DFT results

NdSeF(100) surface (P4/nmm, no. 129), t_film = 6.0 Å by DFT (PBEsol) -> largest single-site spin moment (m_max) 3.032 μB
Cr3Si-type Mo3Sn, substitutional W on the Sn site, 1 of 8 replaced by DFT (PBEsol) -> N(E) within ~0.4 eV of EF 0.661 states/eV per atom
SrNi4Cu8 (I4/mmm) by r2SCAN meta-GGA -> N(E) within ~0.4 eV of EF 0.602 states/eV per atom
Ti5Ni7 (P-3m1, no. 164) by HSE06 hybrid DFT -> theoretical VBM–CBM gap 0.00 eV
Ir4Pt5 (I4/mmm), (100) surface, 16.5 Å film by HSE03 -> theoretical VBM–CBM gap 0.00 eV
VRu2Ga (Fm-3m), Fe substituting for Ru, 1 in 16 by TM (remark: doubtful: it includes the strain energy of another functional's geometry) -> substitution energy E_sub 0.57 eV
Lu5Ga3O (Fmmm, no. 69), neutral Ga vacancy (14-fold site), 36-atom supercell, referenced to the pure elements by r2SCAN+rVV10 -> E_f 3.84 eV
ZrSn2Se6 (R-3, no. 148), sheet, 1-layer by HSE06+D3 -> theoretical VBM–CBM gap 1.11 eV
In2CuAu3Sn3 (P3m1, no. 156), substitutional Mg on the In site (4-fold site), 1 of 8 replaced by r2SCAN meta-GGA -> N(E) within ~0.4 eV of EF 0.336 states/eV per atom
FeIr4Rh3(010) surface (C2/m, no. 12), t_film = 4.0 Å by r2SCAN meta-GGA (remark: doubtful) -> vacuum work function 4.64 eV
ordered AlP0.5Sb0.5(110) surface (I-42d, no. 122), t_film = 8.2 Å by DFT-LDA -> ionization energy 5.50 eV
Hf3Co2Zn3 (P-62m, no. 189) by MACE-MPA-0 (machine-learned potential) (remark: without LO-TO splitting) -> maximum zone-center phonon frequency (no LO-TO splitting) 188 cm-1
Sr4RuGaO8 (Cmmm, no. 65), neutral O vacancy (next to 1 Ga), 28-site supercell by HSE06 hybrid DFT (remark: not the ground state; doubtful) -> theoretical widest gap in the density of states around EF 1.589 eV
Ba3LaMg10Si6 (I4mm) by MACE-MPA-0 (machine-learned potential) -> formation enthalpy -0.28 eV per atom
FeNi5Ga2(100) surface (I4/mmm, no. 139), t_film = 7.3 Å by HSE06 hybrid DFT -> N(E) within ~0.2 eV of EF 0.292 states/eV per atom, spin polarisation near the Fermi level 19.42 %, largest single-site spin moment (m_max) 3.462 μB
Ti5Nb2(001) surface (C2/c, no. 15), t_film = 10.7 Å by DFT (PBEsol) (remark: doubtful: the cells may differ in a second way, such as a distortion that only some of them made, so their differences needn't come from the stated change) -> N(E) within ~0.2 eV of EF 1.518 states/eV per atom